Calculated properties

With r2SCAN with semicore states, we obtain for an O atom (bonded to 1 In, 1 Ga and 2 Zn at 1.89 to 2.36 Å) in amorphous InGaZnO4 (cooled at 270 K/ps) (defect-free, quenched sample 1) (remark: such values missed their lab check; a learned potential made the glass) a ¹⁷O C_Q of -2.39 MHz.